Formula	Space group	Case	Method	Remark	Relaxed interlayer spacing d_1,2 (layers numbered from the top) [Å]	Relaxed interlayer spacing d_2,3 (layers numbered from the top) [Å]	Relaxed interlayer spacing d_3,4 (layers numbered from the top) [Å]
nickel	Fm-3m	unsupported (111) film with a thickness of 1 nm, made, 5-atomic-layer-thick film	DFT (PBEsol)	-	1.974	1.999	1.999
CuAl2	I4/mcm	free-standing 4.8 nm thick (110) film, 45 atomic layers, both faces Al-terminated and cut 1.35 Å above the next Al layer	r2SCAN meta-GGA	-	1.254	0.885	0.702
titanium trialuminide	I4/mmm	unsupported (112) film with a thickness of 2.28 nm, made, TiAl3-type structure, 10-atomic-layer film	r2SCAN meta-GGA	magnetic here, unlike the bulk, perhaps spuriously	2.278	2.293	2.283
moly disilicide	I4/mmm	unsupported (110) film with a thickness of 2.27 nm, made, 10-atomic-layer-thick film	r2SCAN meta-GGA	-	2.219	2.272	2.263